DFT-r2SCAN run on HoFe4Ge2 in P42/mnm, no. 136 (remark: 4f moments left out) finished: total magnetic moment per atom = 1.41 Bohr magnetons per atom
r2SCAN+rVV10 run on HfNbSn in I4/mmm, no. 139 finished: total magnetic moment per atom = 0.00 Bohr magnetons per atom
DFT-r2SCAN run on Ti3RhC2 in P63/mmc, no. 194 finished: total magnetic moment per atom = 0.00 Bohr magnetons per atom
DFT-HSE06 run on LiNiNbO4 in P4122, no. 91 finished: total magnetic moment per atom = 0.00 Bohr magnetons per atom
r2SCAN+rVV10 run on LiMn3I8 in R-3m, no. 166 finished: total magnetic moment per atom = 1.17 Bohr magnetons per atom
r2SCAN+rVV10 run on Ca2ZnP2 in Cmc21, no. 36 finished: total magnetic moment per atom = 0.00 Bohr magnetons per atom
DFT-r2SCAN run on BaSrCe2O6 in P21/m, no. 11 finished: total magnetic moment per atom = 0.00 Bohr magnetons per atom
HSE06+D3 run on La5O2NS4 in P21/m, no. 11 finished: total magnetic moment per atom = 0.00 Bohr magnetons per atom